Formula; Symmetry; System; Functional; Remark; Calculated bandgap [eV]; measured
Cd₄MgSe₅; Cm; (0 1 0) facet, 8.6-Å-thick slab; HSE12s; -; 2.5; -
Pt2CuAl; P4/mmm; -; WC; -; 0.0; -
RuMgO₄; P2/c; (0 0 1) facet, 10.1-Å-thick slab; HSE03; doubtful; 0.3; -
Y2Ni8InSnAl4; C2/m; -; HSE06; -; 0.0; -
LaGdO₂; R3̄m; -; rMS-RPBEl; -; 0.0; -
PtS2; R-3m; -; LDA (VWN); -; 0.8; PtS2 (P-3m1): band gap 0.95 eV (layer-type structure)
GaRh₆Sc₅; Immm; (0 0 1) facet, 13.3-Å-thick slab; r²SCAN+SOC; -; 0.0; -
Pd₂Cr₂C; R3̄m; (101̄1) facet, 4.8-Å-thick slab; HSE06; -; 0.0; -